Simulation summary

Formula; Symmetry; System; Method; Remark; Result
monoclinic PdHF6; C2/m; (001)-plane biaxial strain: -0.75%; SG4; doubtful: the average over energy may be far from the value at the Fermi level itself, and can even change the other way; electronic DOS in a window of about ±0.2 eV centered on the Fermi energy 0.743 states/eV per atom
TaWGe2Si2; C2/m; at 2.5 GPa; WC; -; electronic DOS in a window of about ±0.2 eV centered on the Fermi energy 0.235 states/eV per atom
tetragonal HfTa2Fe3; P4/mmm; -; PBEsol; -; "electronic DOS in a window of about ±0.2 eV centered on the Fermi energy 0.746 states/eV per atom; degree of spin polarisation around EF 67.37 %; G_Hill 75.22 GPa; aggregate Young's modulus Y (VRH) 202.2 GPa; elastic constant C11 337.2 GPa; elastic constant C12 162.8 GPa"
CaGe2P2; R-3m; on the lattice of SrGe2P2; r2SCAN+rVV10; -; electronic DOS in a window of about ±0.2 eV centered on the Fermi energy 0.056 states/eV per atom
rhombohedral Cu2MoCl6; R-3; (0001)-plane biaxial strain: -1.5%; LDA; -; "electronic DOS in a window of about ±0.2 eV centered on the Fermi energy 0.462 states/eV per atom; degree of spin polarisation around EF 99.97 %; max. atomic spin moment ms 1.632 μB"
tetragonal Ti5Ru4Al; P4/mmm; -; PBEsol; -; "electronic DOS in a window of about ±0.2 eV centered on the Fermi energy 0.496 states/eV per atom; G_Hill 98.28 GPa; aggregate Young's modulus Y (VRH) 253.0 GPa; elastic constant C11 378.0 GPa; elastic constant C12 111.2 GPa; elastic constant C13 140.8 GPa"
tetragonal Zr2Si; I4/mcm; uniaxial strain ε = +2.4% along [110]; rVV10; -; electronic DOS in a window of about ±0.2 eV centered on the Fermi energy 0.510 states/eV per atom
tetragonal PdNiSn2; P4mm; -; v2-sregTM; -; "electronic DOS in a window of about ±0.2 eV centered on the Fermi energy 0.369 states/eV per atom; average Fermi velocity 6.340 10⁵ m/s"